Computed values

Calculations on Co substituting for Cu in stannite Cu2CdSnSe4 (I-42m) (1 in 8) with HISS (remark: doubtful: the moment doesn't fit the electron count, so bands are partly filled on this k-mesh) yield a computed width of the largest electronic gap close to EF of 1.063 eV, a computed occupied-unoccupied gap of 0.000 eV, a M_tot per cell of 2.75 μB and a highest spin moment of any atom of 2.628 μB. In the lab, undoped Cu2CdSnSe4 (stannite, I-42m) shows a band gap of 0.9 eV (298 K). Calculations on CuFeCl3Br (P1) with HSE yield a computed width of the largest electronic gap close to EF of 2.077 eV, a computed occupied-unoccupied gap of 2.077 eV and a highest spin moment of any atom of 3.963 μB. Calculations on NbWSe4 (Cm) with GFN1-xTB (tight binding) yield a mean atomic volume of 18.1 Å^3/atom. Calculations on a neutral Ge-on-In antisite in Sr5InGe2 (Fmmm) (32-atom cell, from the pure elements) with PET-MAD-S 1.6 (machine-learned potential) yield an energy of formation of -0.46 eV. Calculations on V6PdSb (Pm-3) with r²SCAN yield a density of electronic states g(E) within roughly 0.4 eV on either side of the Fermi level of 1.044 states/eV per atom, an electron spin polarization in an energy window around EF of -1.01 % and a highest spin moment of any atom of 0.443 μB. Calculations on Bi substituting for In in orthorhombic InS (Pnnm) (12.5% Bi) with GGA-PBEsol yield a lattice constant a of 3.953 angstrom, a lattice parameter b of 11.58 angstrom, a c-axis length of 3.931 angstrom, a mean distance between the dopant and its 4 nearest neighbours of 2.805 angstrom and a ΔV/V (per-atom volumes) of -2.444 %. With rev-vdW-DF2, we obtain for a sheet of Nb2Se (P4/nmm) (1 layer) a density of electronic states g(E) within roughly 0.2 eV on either side of the Fermi level of 0.695 states/eV per atom. With r²SCAN, we obtain for a neutral Sb vacancy in Cs4Cu2SbBi (Amm2) (32-atom cell) an avg. 1NN radial relaxation around the defect (+ outward, − inward) of -0.288 angstrom and a largest atomic shift in the host crystal of 0.533 angstrom. With optB88-vdW, we obtain for Cr3CoTe4Br4 (P1) (remark: doubtful: it includes the strain energy of another functional's geometry) an E_form of -0.53 eV atom⁻¹. With LDA, we obtain for a (0 0 1) slab of Mg5Pt6In (Immm) (18.8 Å film) a density of electronic states g(E) within roughly 0.2 eV on either side of the Fermi level of 0.314 states/eV per atom. With r²SCAN, we obtain for Te_{Br} (1-fold site) in MgInBr3 (Pnma) (4.17% Te) a M_tot per cell of 1.001 μB and a highest spin moment of any atom of 0.296 μB. With HSE06+D3, we obtain for an atomically thin sheet of CaS2C2O6F6 (R-3) (2 layers) a computed bandgap of 8.52 eV. Calculations on P_{C} (site 1 of 8) in NbSi3C4 (Pm) (1 in 16) with GGA-PBEsol yield a substitution energy E_sub of 1.05 eV. Calculations on a (10-10) slab of PdAuSb2 (P-3m1) (7.4 Å film) with r2SCAN+SOC yield a workfunction of 4.82 eV. With r²SCAN, we obtain for NbW2AlN4 (Pm) a density of electronic states g(E) within roughly 0.4 eV on either side of the Fermi level of 0.332 states/eV per atom. Calculations on a (0 1 0) slab of Y2NiGe6 (Amm2) (5.9 Å film) with PET-OMat-S (machine-learned potential) yield a specific surface energy of 0.99 J m-2. With r²SCAN, we obtain for Cu_{Zn} in LiNbO3-type ZnGeO3 (R3c) (1 in 8) a lattice constant a of 5.014 angstrom, a c-axis length of 13.06 angstrom, a mean distance between the dopant and its 3 nearest neighbours of 2.009 angstrom and a ΔV/V (per-atom volumes) of 0.037 %. With EAM (force field), we obtain for the (001) surface of Ta2Pt (I4/mmm) (12.7 Å film) a specific surface energy of 2.28 J m-2. Calculations on Nb2TiVS2O6 (Amm2) with AM05 yield a density of electronic states g(E) within roughly 0.4 eV on either side of the Fermi level of 0.419 states/eV per atom, an electron spin polarization in an energy window around EF of 73.17 % and a highest spin moment of any atom of 1.729 μB. With GGA-PBEsol, we obtain for Ru_{V} in TaVO5 (Pnma) (1 in 4) a M_tot per cell of 1 μB and a highest spin moment of any atom of 0.421 μB. With GGA-PBEsol, we obtain for Sn3Se4 (C2/m) a mean atomic volume of 27.3 Å^3/atom. Calculations on neutral V_{Cu} (next to 3 Al and 9 Cu) in NiCu2Al (Cm) (36-atom cell, from the pure elements) with BEEF-vdW (remark: doubtful: it includes the strain energy of another functional's geometry) yield an energy of formation of 0.95 eV. With rVV10, we obtain for Se_{S} (site 3 of 6) in HfTaSnS6 (P3m1) (1 in 24) a substitution energy E_sub of 0.46 eV. With HSEsol, we obtain for a (1 1 0) slab of ordered Ta0.8Nb0.2Mo (P4/mmm) (6.8 Å film) (remark: doubtful: it includes the strain energy of another functional's geometry) a specific surface energy of 3.30 J m-2. With LAK, we obtain for a (11-20) slab of CdAlAsSe (R3m) (6.2 Å film) a VBM depth below vacuum of 5.61 eV. With PET-OMAD-S (machine-learned potential), we obtain for a neutral Mo vacancy in Ta6WMo (I4/mmm) (32-atom cell, from the pure elements) an energy of formation of 3.16 eV. With MS-PBEl, we obtain for Ni12CrGe5 (P-62m) (far pair) a density of electronic states g(E) within roughly 0.4 eV on either side of the Fermi level of 0.651 states/eV per atom, an electron spin polarization in an energy window around EF of 9.88 %, a M_tot per cell of 7.854 μB and a highest spin moment of any atom of 3.049 μB. Calculations on Ta_{Al} in monoclinic AlNbO4 (C2/m) (1 in 6) with vdW-DF-C09 (remark: doubtful: it includes the strain energy of another functional's geometry) yield a substitution energy E_sub of 2.35 eV. With r²SCAN, we obtain for a (0 1 0) slab of Na2PtTe2 (Cmc2_1) (11.4 Å film) a specific surface energy of 0.40 J m-2. Calculations on AlGaGe2O7 (Cc) with r²SCAN yield an E_form of -2.22 eV atom⁻¹. With HSE03, we obtain for a (0 1 0) slab of SnZnO2 (Pm) (11.9 Å film) an EA of 2.96 eV. With r2SCAN+SOC, we obtain for IrB (Cmcm) a mean atomic volume of 11.5 Å^3/atom.